a-GeSe, reaction Ge-Se + H2 → Ge-H + H-Se of one molecule with one Ge-Se bond, for one 2.52 Å bond taken as typical, leaving Se linking 2 Ge at 109°, attacked Ge 3-fold coordinated by Se, before uptake of the gas molecule | r2SCAN+rVV10 (remark: a learned potential made the glass) | Bader charge on the attacked Ge atom: 0.70 e | net Bader charge on the departing Se: -0.66 e